DFT results

## fluorinated monoclinic HfO2(001), with 7.6 bridging F per nm², B atom (bonded to 3 Cl, and to O of the surface) of intact adsorbed BCl3, coverage 0.95 per nm²
r2SCAN+rVV10 results
remark: one of several forms of this termination; the surface is metastable, as it has a lower form; partly dissociated, with a bond stretched by over 18%
d_min(B–Cl): 1.80 angstrom
max. B-Cl bond distance: 2.12 angstrom
boron–oxygen bond distance to the surface: 1.45 angstrom
perpendicular height above the outermost heavy atom of the adsorbate-free substrate: 1.3 angstrom